We ran r2SCAN with HSE06 band edges on the Si_Ga defect in silver cadmium gallium sulfide (AgCd2GaS4) (space group I-42m) (in the growth that favours it most) and found that its formation energy ΔEf with the Fermi level at the center of the bandgap is 0.14 eV.

We ran r2SCAN on the (110) surface of U3Si (space group I4/mcm) (ending in 4 U over U and, on the other side, ending in U over 2 Si) and found that its avg. surface energy γs is 1.60 J/m^2 and its mean tensile surface stress averaged over in-plane directions is 1.5 N/m.

We ran HSE06 on the (11-20) surface of Cs2NaC6N9 (space group P63/m) (ending in N over N, 4 C (out of C4N4), 4 N (out of C4N4) and N, from the bulk band edges) and found that its electron affinity (EA) is 1.56 eV.

When a neutral Te vacancy in Cu3Ga3Te4Se2 (space group C2) (site 4c at 0.08 0.75 0.09, Te-rich) is calculated with r2SCAN+rVV10, the energy of formation is 2.57 eV.

When Ga7BN8(021) surface (space group Cm) (top layer N, then Ga4N3, from the bulk band edges) is calculated with HSE06, the electron affinity (EA) is 2.16 eV.

When the (10-10) surface plane of potassium cobalt selenide (K6CoSe4) (space group P63mc) (top layer K, then 2 K) is calculated with r2SCAN+rVV10, the outward displacement of the outermost K atoms relative to the slab centre is -0.24 Å.

When Zn vacancy in MgZn3S4 (space group I-42m) (site 4d at 0 0.5 0.25) is calculated with r2SCAN with HSE06 band edges, the number of unpaired electrons in the +2 charge state is 0.00, the number of unpaired electrons in the 0 charge state is 0.00, the number of unpaired electrons in the -1 charge state is 1 and the number of unpaired electrons in the -2 charge state is 0.00.

When ordered AgAlSe1.5S0.5(001) surface (space group C2) (top layer Se, then Al, from the bulk band edges) is calculated with r2SCAN, the electron affinity (EA) is 4.16 eV.